First-principles data

- GaSbP6 (No. 160): PBEsol formation energy -0.02 eV per atom
- Cd2ZnS2Se (11-20) surface (No. 156), 6.2 Å thick film: AM05 ionization potential 5.68 eV